We ran r²SCAN on the (P<sub>Si</sub> + F<sub>i</sub>) complex in α-quartz silicon(IV) oxide (P3<sub>2</sub>21, No. 154) (charge +1, C1 symmetry, atom: the defect's F, with 1 Si as neighbours) and found that its Einstein frequency along the stiffest axis (all other atoms fixed) is 625 1/cm, its Einstein-oscillator wavenumber ν̃_E for one atom vibrating along its second-stiffest axis in an otherwise rigid lattice is 267 1/cm and its lowest vibrational wavenumber from the single-atom partial Hessian (all other atoms frozen) is 238 1/cm.